Simulation summary

compound  system  method  remark  shortest pseudocubic lattice parameter [Å]  intermediate axis length of the pseudocubic unit cell [Å]  max(a_pc, b_pc, c_pc) [Å]
P21/c HfO2 co-doped with 6.25% La on the cation sublattice and 3.12% H on the anion sublattice  fully relaxed Hf30La2O62H2 supercell, one special quasi-random structure  DFT (PBEsol)  not checked against measurements  5.128  5.205  5.285
charge-compensated Ca-doped tetragonal ZrO2 (P42/nmc) with Ca on 6.25% of cation sites and vacancies on 3.12% of O sites  in-plane cell vectors of the polar phase's (111) plane scaled by 0% biaxial strain, own orientation of lowest energy, one special quasi-random Zr30Ca2O62 cell  r2SCAN meta-GGA  not checked against measurements; the tetragonal cell has distorted in this method  5.138  5.140  5.185
Hf0.5Zr0.5O2 in the antipolar Pbca structure, dual-substituted on the cation sublattice with 3.12% Ba and 3.12% W  fully relaxed Hf15Zr15BaWO64 supercell, one special quasi-random structure  r2SCAN meta-GGA  not checked against measurements  5.048  5.104  5.263
cation-anion co-doped Hf0.5Zr0.5O2 (Y on 3.12% of metal sites, F on 1.56% of anion sites) in the antipolar orthorhombic Pbca phase  fully relaxed Zr16Hf15YO63F supercell, one special quasi-random structure  r²SCAN+rVV10  not checked against measurements  5.023  5.079  5.247
polar orthorhombic (Pca21) ZrO2 with Ti on 12.5% of the cation sites  in-plane cell vectors of the polar phase's (111) plane scaled by 0% biaxial strain, own orientation of lowest energy, one special quasi-random Zr28Ti4O64 cell  DFT (PBEsol)  not checked against measurements  4.999  5.041  5.247
polar Pca2₁ phase of Hf0.5Zr0.5O2 with 3.12 cat.% Sr and compensating vacancies on 1.56% of O sites  in-plane cell vectors of the polar phase's (111) plane scaled by +1% biaxial strain, own orientation of lowest energy, one special quasi-random Zr16Hf15SrO63 cell  DFT-LDA  not checked against measurements  5.025  5.053  5.226
P21/c Hf0.5Zr0.5O2 co-doped with 6.25% Gd and 3.12% Ti on the cation sublattice, charge-compensated by vacancies on 1.56% of O sites  fully relaxed Zr15Hf14Gd2TiO63 supercell, one special quasi-random structure  HSE06 hybrid DFT  not checked against measurements  5.170  5.199  5.320
antipolar Pbca phase of ZrO2 with Gd substituted on 12.5% of the cation sites and 3.12% of the O sites vacant for charge compensation  in-plane cell vectors of the polar phase's (001) plane scaled by -2% biaxial strain, own orientation of lowest energy, one special quasi-random Zr28Gd4O62 cell  DFT-LDA  not checked against measurements  4.963  5.124  5.255
P21/c HfO2 co-doped with 6.25% Sc on the cation sublattice and 3.12% H on the anion sublattice  fully relaxed Hf30Sc2O62H2 supercell, one special quasi-random structure  r²SCAN+rVV10  not checked against measurements  5.096  5.168  5.266
antipolar Pbca phase of ZrO2 with Sc substituted on 12.5% of the cation sites and 3.12% of the O sites vacant for charge compensation  in-plane cell vectors of the polar phase's (111) plane scaled by +2% biaxial strain, own orientation of lowest energy, one special quasi-random Zr28Sc4O62 cell  DFT (PBEsol)  not checked against measurements  5.073  5.129  5.250
polar Pca2₁ phase of Hf0.5Zr0.5O2 with 3.12 cat.% Zn and compensating vacancies on 1.56% of O sites  in-plane cell vectors of the polar phase's (111) plane scaled by 0% biaxial strain, own orientation of lowest energy, one special quasi-random Zr16Hf15ZnO63 cell  r²SCAN+rVV10  not checked against measurements  5.043  5.073  5.248